First-principles data

1. Ti2Ag3 (space group C2/m): r²SCAN total magnetic moment per atom 0.66 μ_B/atom
2. ScGeTe (space group P4/nmm): LDA atomic volume 20.8 Å3/atom